We ran LAK on r2SCAN geometries on an O atom (bonded to 1 In, 2 Ga and 1 Zn; 3.01 Å from the defect) at an O vacancy holding one H (charge +1; as H on metal; the missing O was bonded to 2 In and 1 Ga; nearest metals Ga at 1.7 Å, In at 2.2 Å, In at 2.3 Å, Zn at 2.7 Å and Zn at 3.5 Å) in amorphous In-Ga-Zn-O (In:Ga:Zn = 4:2:3) (remark: such values missed their lab check; a learned potential made the glass) and found that its ¹⁷O quadrupolar coupling constant C_Q is 2.02 MHz.
When cleavage of hydrogen from surface-bound CH3CHCH, with CH3CHC and H both staying adsorbed, on Al3Ti(110) terminated by aluminum is calculated with rev-vdW-DF2 (remark: this method missed its lab check), the energy barrier for the surface reaction from the adsorbed initial state is 0.40 eV.
We ran r2SCAN meta-GGA on a Hf atom (bonded to 7 O at 2.01 to 2.29 Å; 5.4 Å into the monoclinic HfO2(010) from the electrode's outer plane) in a stack of monoclinic HfO2(010) between W(110) electrodes with 5.6 more O per nm² (remark: one small model of the interface) and found that its Bader partial charge q of hafnium (ground state) is 2.73 e.
When one Ar atom in amorphous phase of Si4O5N2 (min.-energy site, 1 cell, d(center–nearest atom) = 2.71 Å in pristine glass, min. contact d(Ar···O) = 2.85 Å) is calculated with rev-vdW-DF2 on r2SCAN+rVV10 geometries (remark: not checked against measurements; a learned potential made the glass), the gas insertion energy E_ins (w.r.t. the free gas, negative for binding) is 0.07 eV.
We ran rev-vdW-DF2 on pseudomorphic Zn/Ir(100) (remark: the same calculation in r2SCAN+rVV10 missed its lab check on wetting) and found that its energy change per atom on transferring metal from its unstrained bulk to monolayer 1 (negative when it wets) is -1.08 eV, its ΔE per atom for adding monolayer 2 from unstrained bulk metal is 0.01 eV, its ΔE per atom for adding monolayer 3 from unstrained bulk metal is 0.02 eV, its change in surface energy on adding the first monolayer, relative to the bulk metal is -2.32 J m-2, its energy released per atom on forming the first monolayer from free gas-phase atoms (positive if exothermic) is 2.18 eV and its energy per film atom to move the first monolayer from on top of the substrate to just below its top layer is 1.05 eV.
We ran r2SCAN ΔSCF on r2SCAN+rVV10 geometries on a C atom (in C2H5; bonded to 2 H and C, and to 3 Co of the surface) of reacted EtI (split into C2H5 (on Co) and I (on Co)) on bare Co(0001) surface (at a coverage of 1.19/nm²) (remark: not checked against measurements; other products may be lower) and found that its core-level C 1s binding-energy shift (relative to C bonded to 2 H, C and I in gaseous EtI, after adding the adsorbate-free surface's work function) is -2.52 eV, its initial-state part of the C 1s shift (relative to C bonded to 2 H, C and I in gaseous EtI, after adding the adsorbate-free surface's work function) is 0.47 eV and its final-state (screening) part of the C 1s shift (relative to C bonded to 2 H, C and I in gaseous EtI, after adding the adsorbate-free surface's work function) is -2.99 eV.
We ran HSE06 on r2SCAN geometries on an O atom (bonded to 2 In and 1 Zn; 3.48 Å from the defect) at an O vacancy (charge 0; the missing O was bonded to 3 In and 1 Zn; nearest metals In at 1.7 Å, Zn at 1.8 Å, In at 2.2 Å, In at 3.0 Å and In at 3.3 Å) in amorphous In-Zn-O with In:Zn = 2:1 (remark: such values missed their lab check; a learned potential made the glass; it may ionize in a larger cell) and found that its ¹⁷O quadrupolar coupling constant C_Q is 3.17 MHz.
When gaseous SbMe2(NHMe) (name: dimethyl(methylamido)antimony) is calculated with PBE0-D3(BJ)//ωB97X-D3(BJ) (remark: not checked against measurements; the ion is at best metastable), the adiabatic electron affinity is -0.64 eV and the vertical detachment energy of the anion is 0.57 eV.
When an O atom (bonded to 1 In, 1 Ga and 1 Zn; 2.82 Å from the defect) at an O vacancy (charge 0; the missing O was bonded to 2 In and 1 Zn; nearest metals Zn at 1.7 Å, In at 1.9 Å, In at 2.4 Å, Zn at 2.9 Å and Zn at 3.1 Å) in InGaZnO4 quenched into the amorphous state at 270 K ps⁻¹ is calculated with r2SCAN meta-GGA (remark: such values missed their lab check; a learned potential made the glass), the ¹⁷O quadrupolar coupling constant C_Q is 5.26 MHz and the asymmetry parameter of the nuclear quadrupole interaction is 0.50.
When an antipolar o-ZrO2 (010) film (Pbca, freestanding, 4 cation layers thick) (indices based on a 10.1 × 5.3 × 5.1 Å unit cell, bare surfaces) is calculated with r2SCAN+rVV10 (remark: not checked against measurements; the k-mesh can miss a band edge), the mean electron affinity χ of the two faces, referenced to the bulk conduction band minimum is 4.52 eV.
We ran r2SCAN+rVV10 on lone In atom on a substrate-free h-BN monolayer having a divacancy (remark: this method missed its lab check) and found that its binding strength at the deepest site, measured from the isolated atom (positive if bound) is 5.09 eV, its energy at the top of the pass-through barrier, relative to the atom far from the sheet is -4.66 eV, its formation energy at the most stable site, referenced to bulk In is -2.44 eV, its ΔE_TS for passing through the sheet (ref. bulk In) is -2.02 eV, its most favorable site energy, adatom on the perfect sheet as reference is -4.77 eV and its energy of the penetration transition state referenced to the adatom on the pristine sheet is -4.34 eV.
We ran r2SCAN ΔSCF on r2SCAN+rVV10 geometries on a C atom (in C4F5; bonded to 2 F and C, and to Ir of the surface) of reacted hexafluorobutadiene (split into F (on Ir) and C4F5 (on Ir and O)) on Ir(111)-(2×2) with 0.25 ML of O in fcc sites (at a coverage of 0.98/nm²) (remark: its lab check passed, but had no case like this; other products may be lower) and found that its C 1s BE (vs. E_F, one-point calibration to experiment) is 287.30 eV.
We ran r2SCAN+rVV10 on a free-standing (010) film of 2 cation layers cut from polar orthorhombic (Pmn21) HfO2 (indexed on a 3.4 × 5.1 × 3.8 Å cell, bare) (remark: not checked against measurements; rough) and found that its E(triplet) − E(singlet) is 5.8 eV.
When the reaction NH3(g) → NH2* + H* (dissociative adsorption) at two bonded surface atoms (bare Ge and bare Ge) on otherwise H-passivated Ge(110) surface (1.36 nm² supercell) is calculated with RPBE//r2SCAN+rVV10 (remark: not checked against measurements), the E_ads of the unreacted molecule (negative = bound) is -0.59 eV and the ΔE_rxn from the separated reactants to the product is -0.44 eV.
When an O atom (neighbours Zn at 1.91 Å (which has 4 O), In at 2.17 Å (6 O), In at 2.21 Å (6 O), In at 2.23 Å (6 O); 2.35 Å from the defect) at interstitial H (charge 0; as H on metal; nearest metals Zn at 2.0 Å, In at 2.2 Å, Zn at 2.6 Å, In at 2.8 Å and In at 3.1 Å) in amorphous In-Ga-Zn oxide (In:Ga:Zn = 4:1:1) is calculated with LAK on r2SCAN geometries (remark: a learned potential made the glass; the structure isn't a minimum in HSE06; this form is never the stable one in HSE06), the s-channel spin population in the atom's projector augmented-wave sphere is 0.004 electrons and the p-orbital spin population in the atom's PAW sphere is 0.071 electrons.
We ran transition-state theory on optB88-vdW//r2SCAN+rVV10 on HfCl4 adsorbed on a full inhibitor layer of pyridine (bound by pyridine → C5H4N* + ½ H2; 4.6 per nm²), less one molecule per cell, on pristine Mo(110) (in-plane cell area 1.54 nm², pressure of the gas 10 Pa) (remark: not checked against measurements; the inhibitors move aside, over an unknown barrier; with estimated vibrations) and found that its log10 of the equilibrium fractional coverage of the molecular (non-dissociated) precursor state at 250 °C, ignoring its reactions is -1.2.
We ran DD-RSH-CAM + a hydrogenic model with r2SCAN's band mass on interstitial lithium in c-In2O3 (remark: a lower state may be missing; the host's gap may be too wide; this method missed its lab check) and found that its (+1/0) thermodynamic transition level above the valence band edge is 3.65 eV and its (+1/0) thermodynamic transition level below the conduction band edge is 0.03 eV.
We ran r2SCAN+rVV10 on a C atom (in C5MoO5; bonded to O and Mo; C-O 1.15 Å, C-Mo 1.97 Å) of the adsorbed product of the step Mo(CO)6 → Mo(CO)5* + CO on β-Si3N4 (0001) facet functionalized with NH2 at 6.0/nm² and NH at 6.0/nm² (at a coverage of 0.67/nm²) (remark: the product may have lower forms) and found that its vertical distance above the highest heavy atom of the adsorbate-free surface is 4.3 Å.
We ran r2SCAN+rVV10 on pseudomorphic Fe/Re(0001) (2 ML) and found that its vacuum level relative to the Fermi level is 4.37 eV, its d_min between first-ML atoms and substrate Re is 2.63 Å, its net atomic charge from Bader analysis, per first-layer atom is 0.13 e, its unsigned Hirshfeld spin moment per atom in the outermost layer is 3.03 Bohr magnetons and its ε_d − E_F (top layer) is -1.28 eV.
When interstitial hydrogen in AlN (total spin moment of 1 μB in the 0 charge state and 0 μB in the -1 charge state) is calculated with HISS (remark: one charge is never the lowest (negative U)), the configuration coordinate displacement ΔQ for the 0/-1 transition is 1.57 amu^½ Å and the max. atomic displacement, 0/-1 is 0.24 Å.
When the reaction Rh(chd)* → Rh(cyclo[CH2CHCHCHCHCH])* + H* on Rh(211) (chd: 1,3-cyclohexadiene) is calculated with optB88-vdW//rev-vdW-DF2 (remark: this method puts whole depositions too far uphill), the ΔE of reaction with adsorbates at infinite separation is -0.35 eV.
We ran r2SCAN + harmonic transition-state theory on interstitial sulfur (S_i) diffusion in AlTi (No. 123) (∥ [001] (fastest axis), P_S2 = 1 bar, hypothetical dilute solid solution with no compound formed) (remark: not checked against measurements; run without spin, though r2SCAN would give the crystal moments) and found that its log₁₀ of the permeability Φ (atoms m⁻¹ s⁻¹) at 100 °C is -7.0, its log₁₀ of the permeability Φ (atoms m⁻¹ s⁻¹) at 400 °C is 4.1 and its log₁₀ of the permeability Φ (atoms m⁻¹ s⁻¹) at 800 °C is 9.3.
We ran RPBE ΔSCF on r2SCAN+rVV10 geometries on a surface W atom (bonded to 10 W, and to O of the adsorbate; 0.1 Å above the adsorbate-free surface's top heavy atom; one of 4 alike) beside reacted MeSO3H (split into CH3O2S (on W) and OH (on W)) on bare W(110) surface (at a coverage of 0.88/nm²) (remark: its lab check passed, but had no case like this; other products may be lower) and found that its W 4f7/2 BE (vs. E_F, one-point calibration to experiment) is 31.38 eV and its XPS chemical shift of W 4f7/2 from the substrate component is -0.01 eV.
We ran r2SCAN-D4//ωB97X-D3(BJ) on the gas-phase dissociative electron attachment e⁻ + MgCl(NHMe) → Mg(NHMe) + Cl⁻ (remark: not checked against measurements) and found that its thermochemical onset at 0 K is 1.19 eV.